Calculated properties

Task: estimate the DFT (r2SCAN) result for Pd2Pt3Hg2Bi4 (space group R-3m).
Answer: formation energy -0.2 eV per atom

Task: estimate the r²SCAN+rVV10 result for NaBeAlTe3 (space group Cc).
Answer: formation energy -0.6 eV per atom

Q: What does r²SCAN+rVV10 give for 3R-NbS2?
A: The formation energy is -1.2 eV per atom.
When NbS2 (phase not stated) is measured, the formation enthalpy is -356 kJ/mol (298.15 K).

Task: estimate the DFT (r2SCAN) result for kyanite (Al2SiO5) (space group P-1).
Answer: formation energy -3.2 eV per atom
In the lab, it shows a formation enthalpy of -617.4 kcal/mol (disthene (kyanite), 298 K).

Task: estimate the r²SCAN+rVV10 result for CsAgTe (space group C2/m).
Answer: formation energy -0.8 eV per atom

Q: What does DFT (r2SCAN) give for Ga5O7(OH) (space group P63mc)?
A: The formation energy is -2.0 eV per atom.

Task: estimate the r²SCAN+rVV10 result for Cs4Ta2Ni3Zn2As7 (space group P1).
Answer: formation energy -0.5 eV per atom

Q: What does DFT (r2SCAN) give for Ca3Au2Ga9 (space group Immm)?
A: The formation energy is -0.5 eV per atom.

Q: What does hybrid DFT (HSE06) give for ZrSn2O6 (space group Pnnm)?
A: The formation energy is -2.3 eV per atom.

Task: estimate the DFT (r2SCAN) result for Zn(OH)F (space group Pnma).
Answer: formation energy -1.8 eV per atom

Task: estimate the r²SCAN+rVV10 result for Ta15NbW16O87Te (space group R3m).
Answer: formation energy -2.6 eV per atom

Task: estimate the DFT (r2SCAN) result for Na2ZnP2O7 (space group P42/mnm).
Answer: formation energy -2.3 eV per atom